Calculated properties

| formula | space group | case | functional | result |
|---|---|---|---|---|
| HgHfO3 | R-3c | - | HSE06 | theoretical band-gap energy 2.88 eV |
| Ti8Ta4PtAu11C8 | R-3m | (0001) surface, slab: large | BEEF-vdW, on RPBE's structures | ΔE_ads of H* (DFT, BEEF-vdW) -0.22 eV; ΔE_OH* (BEEF-vdW) 0.62 eV; ΔΔE_ads(H − OH) from DFT with BEEF-vdW -0.84 eV |
| Ni8Al7Sn2 | P-3m1 | (0001) surface, no spin | r2SCAN | surface energy 0.32 J/m² |
| ThCuBe | P6_3/mmc | - | r2SCAN | formation enthalpy -0.02 eV per atom |
| Dy2MgHfO6 | P2_1/c | - | r2SCAN | G-modulus 84 GPa; Young's modulus (Y) 216 GPa |
| NaLuO2 | R-3m | - | a fit to the RPA's screening (on r2SCAN's bands) | range-separation parameter μ 1.41 Å⁻¹ |
| Pd3CdB | Pm-3m | - | r2SCAN | formation enthalpy -0.32 eV per atom |
| NaTe2 | I4/mcm | (211) surface | r2SCAN | ionization energy 4.65 eV |
| Al5Mo7N14 | Cmcm | (101) surface | r2SCAN | surface energy 2.64 J/m² |
| Mn2GeC | P6_3/mmc | - | r2SCAN | magnetic moment 0.00 μB per atom |
| Lu5Ag2Sb | I4/mcm | (102) surface | r2SCAN+rVV10 | surface energy 1.35 J/m² |
| Mn3CoSi4 | R3 | (2-1-13) surface | r2SCAN | surface energy 1.94 J/m² |
| wollastonite-1A (calcium metasilicate) | - | hydrogen interstitial (H_i) | derived from HSE06, and from the study of a defect (r2SCAN, against HSE06's band edges) | ΔEf(H⁺) for EF at the donor level of hydrogen 2.19 eV |
| Ti3Nb2N6 | P-3m1 | - | r2SCAN | G-modulus 190 GPa; Young's modulus (Y) 472 GPa |
| Mg2IrSi | R3m | - | r2SCAN | formation enthalpy -0.53 eV per atom |
| Ba3Al2As4 | C2/c | - | r2SCAN+rVV10 | magnetic moment 0.00 μB per atom |
| Ta3O7I | Cmcm | substitutional zirconium on the tantalum site (ZrTa) | the study of a defect (r2SCAN+rVV10, against HSE06's band edges) | energy of formation of the defect with the Fermi energy at the gap centre, in the growth limit that favours it 0.81 eV |
| SbAs2I9 | P1 | - | r2SCAN+rVV10 | mass density 5.06 g/cm3; energy relative to the most stable decomposition products 5 meV atom⁻¹; cohesion energy 2.08 eV per atom |
| Lu4C3 | I-43d | - | r2SCAN+rVV10 | G-modulus 49 GPa; Young's modulus (Y) 127 GPa |
| Sc2TiO5 | Cmcm | - | r2SCAN | bulk modulus K 176 GPa |
| strontium nickelate | Pnma | (011) surface, spin polarisation off | r2SCAN | surface energy 0.73 J/m² |
| InGa2Te3 | C2/m | - | HSE06 | theoretical band-gap energy 1.76 eV |
| Re5CN | P-3m1 | - | r2SCAN | theoretical band-gap energy 0.00 eV |
| Hf2AlN MAX phase | - | (10-10) surface | r2SCAN | vacuum work function 3.75 eV |